First-principles data

When CaNiSn2 (space group No. 11) is calculated with r2SCAN, the mean Bader basin volume (Ca) is 15.1 Å³, the mean Bader basin volume (Ni) is 18.1 Å³ and the mean Bader basin volume (Sn) is 29.3 Å³.

We ran r2SCAN+U on Sr3AcV2O8 (space group C2) and found that its mean Bader basin volume (Sr) is 16.1 Å³, its mean Bader basin volume (Ac) is 20.8 Å³, its mean Bader basin volume (V) is 7.1 Å³ and its mean Bader basin volume (O) is 13.4 Å³.

We ran r2SCAN+rVV10 on Ca3MgTe4 (space group No. 65) and found that its mean Bader basin volume (Ca) is 14.5 Å³, its mean Bader basin volume (Mg) is 7.3 Å³ and its mean Bader basin volume (Te) is 48.3 Å³.

When CoIrPd (space group No. 59) is calculated with r2SCAN, the mean Bader basin volume (Co) is 10.3 Å³, the mean Bader basin volume (Ir) is 15.2 Å³ and the mean Bader basin volume (Pd) is 15.0 Å³.

We ran r2SCAN+rVV10 on Cs2YGaBr6 (space group P21/c) and found that its mean Bader basin volume (Cs) is 40.9 Å³, its mean Bader basin volume (Y) is 14.6 Å³, its mean Bader basin volume (Ga) is 22.3 Å³ and its mean Bader basin volume (Br) is 42.0 Å³.

When Sc2AuAl2 (space group P4/mbm) is calculated with r2SCAN, the mean Bader basin volume (Sc) is 12.6 Å³, the mean Bader basin volume (Au) is 35.4 Å³ and the mean Bader basin volume (Al) is 17.6 Å³.

We ran r2SCAN on Ca8Pd3Ag2 (space group No. 65) and found that its mean Bader basin volume (Ca) is 17.3 Å³, its mean Bader basin volume (Pd) is 41.5 Å³ and its mean Bader basin volume (Ag) is 52.5 Å³.

We ran r2SCAN on Y4CPS2 (space group No. 10) and found that its mean Bader basin volume (Y) is 14.7 Å³, its mean Bader basin volume (C) is 22.3 Å³, its mean Bader basin volume (P) is 28.4 Å³ and its mean Bader basin volume (S) is 27.6 Å³.

We ran r2SCAN on LaCo2Zn9 (space group No. 141) and found that its mean Bader basin volume (La) is 22.1 Å³, its mean Bader basin volume (Co) is 14.0 Å³ and its mean Bader basin volume (Zn) is 14.7 Å³.

When FeNi2Pd5 (space group Pbam) is calculated with r2SCAN, the mean Bader basin volume (Fe) is 10.3 Å³, the mean Bader basin volume (Ni) is 11.2 Å³ and the mean Bader basin volume (Pd) is 15.3 Å³.

We ran r2SCAN on Er3Pt4 (space group No. 148) and found that its mean Bader basin volume (Er) is 14.2 Å³ and its mean Bader basin volume (Pt) is 23.9 Å³.

When ZnGa3Al4 (space group No. 44) is calculated with r2SCAN, the mean Bader basin volume (Zn) is 18.5 Å³, the mean Bader basin volume (Ga) is 20.6 Å³ and the mean Bader basin volume (Al) is 14.1 Å³.

When K3TbY2S6 (space group No. 12) is calculated with r2SCAN+rVV10, the mean Bader basin volume (K) is 20.6 Å³, the mean Bader basin volume (Tb) is 16.2 Å³, the mean Bader basin volume (Y) is 14.5 Å³ and the mean Bader basin volume (S) is 33.2 Å³.

We ran r2SCAN on Sc4Pd2AuZn (space group R-3m) and found that its mean Bader basin volume (Sc) is 11.2 Å³, its mean Bader basin volume (Pd) is 26.3 Å³, its mean Bader basin volume (Au) is 28.4 Å³ and its mean Bader basin volume (Zn) is 21.5 Å³.

When CoNi5 (space group No. 187) is calculated with r2SCAN, the mean Bader basin volume (Co) is 10.3 Å³ and the mean Bader basin volume (Ni) is 10.6 Å³.

We ran r2SCAN+rVV10 on YS2Cl2 (space group No. 2) and found that its mean Bader basin volume (Y) is 13.8 Å³, its mean Bader basin volume (S) is 27.8 Å³ and its mean Bader basin volume (Cl) is 32.5 Å³.

When MgV6O14(OH)2·2H2O (space group P1) is calculated with r2SCAN+U, the mean Bader basin volume (Mg) is 5.2 Å³, the mean Bader basin volume (V) is 7.2 Å³, the mean Bader basin volume (O) is 15.8 Å³ and the mean Bader basin volume (H) is 2.0 Å³.

We ran r2SCAN+rVV10 on K2AgVSe4 (space group Fddd) and found that its mean Bader basin volume (K) is 21.8 Å³, its mean Bader basin volume (Ag) is 22.7 Å³, its mean Bader basin volume (V) is 10.6 Å³ and its mean Bader basin volume (Se) is 36.7 Å³.

When Ti2Pd5Pt (space group Pbam) is calculated with r2SCAN, the mean Bader basin volume (Ti) is 9.4 Å³, the mean Bader basin volume (Pd) is 16.2 Å³ and the mean Bader basin volume (Pt) is 18.6 Å³.

When AgVF6 (space group No. 132) is calculated with r2SCAN, the mean Bader basin volume (Ag) is 18.9 Å³, the mean Bader basin volume (V) is 5.8 Å³ and the mean Bader basin volume (F) is 13.4 Å³.

When Zr2TaRu5B2 (space group No. 127) is calculated with r2SCAN, the mean Bader basin volume (Zr) is 12.4 Å³, the mean Bader basin volume (Ta) is 13.1 Å³, the mean Bader basin volume (Ru) is 16.8 Å³ and the mean Bader basin volume (B) is 8.0 Å³.

When Na3NdSm2S6 (space group C2/m) is calculated with r2SCAN, the mean Bader basin volume (Na) is 9.5 Å³, the mean Bader basin volume (Nd) is 18.9 Å³, the mean Bader basin volume (Sm) is 17.7 Å³ and the mean Bader basin volume (S) is 34.1 Å³.

We ran r2SCAN on Au10Zn6Ga (space group No. 162) and found that its mean Bader basin volume (Au) is 19.9 Å³, its mean Bader basin volume (Zn) is 11.3 Å³ and its mean Bader basin volume (Ga) is 13.4 Å³.

When Ti13Co8Al9 (space group R3m) is calculated with r2SCAN, the mean Bader basin volume (Ti) is 11.1 Å³, the mean Bader basin volume (Co) is 23.5 Å³ and the mean Bader basin volume (Al) is 10.1 Å³.

When NiAuGa2Te4 (space group No. 82) is calculated with r2SCAN+rVV10, the mean Bader basin volume (Ni) is 16.6 Å³, the mean Bader basin volume (Au) is 28.4 Å³, the mean Bader basin volume (Ga) is 18.6 Å³ and the mean Bader basin volume (Te) is 35.1 Å³.

We ran r2SCAN+rVV10 on Rb2SnTe2Se (space group No. 2) and found that its mean Bader basin volume (Rb) is 30.8 Å³, its mean Bader basin volume (Sn) is 24.0 Å³, its mean Bader basin volume (Te) is 57.7 Å³ and its mean Bader basin volume (Se) is 43.0 Å³.

When RuRh4 (space group No. 87) is calculated with r2SCAN, the mean Bader basin volume (Ru) is 13.5 Å³ and the mean Bader basin volume (Rh) is 13.7 Å³.

When PdAg2Zn4 (space group No. 10) is calculated with r2SCAN, the mean Bader basin volume (Pd) is 17.1 Å³, the mean Bader basin volume (Ag) is 18.0 Å³ and the mean Bader basin volume (Zn) is 13.6 Å³.

When SrCoO3 (space group No. 15) is calculated with r2SCAN+U, the mean Bader basin volume (Sr) is 16.3 Å³, the mean Bader basin volume (Co) is 6.6 Å³ and the mean Bader basin volume (O) is 12.5 Å³.

When La2RhPdP2O2 (space group No. 115) is calculated with r2SCAN, the mean Bader basin volume (La) is 19.5 Å³, the mean Bader basin volume (Rh) is 17.8 Å³, the mean Bader basin volume (Pd) is 17.4 Å³, the mean Bader basin volume (P) is 20.4 Å³ and the mean Bader basin volume (O) is 13.6 Å³.

When Pd2CuZn3 (space group No. 164) is calculated with r2SCAN, the mean Bader basin volume (Pd) is 16.9 Å³, the mean Bader basin volume (Cu) is 12.7 Å³ and the mean Bader basin volume (Zn) is 11.5 Å³.

When La2Pd3AuSn4 (space group P-4m2) is calculated with r2SCAN, the mean Bader basin volume (La) is 23.7 Å³, the mean Bader basin volume (Pd) is 22.7 Å³, the mean Bader basin volume (Au) is 24.8 Å³ and the mean Bader basin volume (Sn) is 22.5 Å³.